Computed values

Fe3CoPt4 (space group P4/mmm) | DFT-PBEsol | density of states within about 0.2 eV of the Fermi level: 0.785 states/eV per atom | spin polarisation near the Fermi level: -47.22 % | largest spin moment on one atom: 2.840 μB
FeKO3 (space group Pm-3m) | DFT-HSE06 (remark: without LO-TO splitting) | highest zone-center phonon: 444 cm⁻¹
Co8Cu4SiSn3 (space group R-3m), P = 8 GPa | DFT-PBEsol (remark: doubtful: the average over energy may be far from the value at the Fermi level itself, and can even change the other way) | density of states within about 0.4 eV of the Fermi level: 1.017 states/eV per atom
CuS2SeY4 (space group P2/m) | TM | density of states within about 0.2 eV of the Fermi level: 0.573 states/eV per atom
Cs2H6Si (space group Fm-3m) | DFT-PBEsol | lowest optical phonon at the zone centre (negative if imaginary): 72.00 cm⁻¹ | mean electronic relative permittivity: 3.339 | long-wavelength refractive index (mean over directions): 1.827 | birefringence (extraordinary less ordinary index): 0.000
AlFe2Mn (space group P4/mmm) | DFT-PBEsol | volume: 11.6 Å³ per atom
CuLa2O6Pd (space group R-3), +2% (0001) biaxial strain | mBEEF | density of states within about 0.2 eV of the Fermi level: 0.468 states/eV per atom | energy relative to the unstrained cell: 7.704 meV/atom | mean in-plane stress, positive in tension: 5.566 GPa
manganese aluminum (space group Imma), ISPIN = 1 | DFT-r2SCAN | density of states within about 0.4 eV of the Fermi level: 1.194 states/eV per atom
Mg3Se2Te (space group Immm), -1% (010) biaxial strain | DFT-HSE06 | longest distance from Se to its first shell of neighbours: 2.841 Å | strain normal to the (010) plane: 0.609 %
CH7P7O4 (space group Pc) | r2SCAN+D3(BJ) | volume: 14.4 Å³ per atom
IrO3Ti (space group R3c) | DFT-HSE06 | computed band gap: 0.00 eV
sulfurous anhydride (space group Aea2), uniaxially strained by +2% along [010] | B1WC | computed band gap: 4.45 eV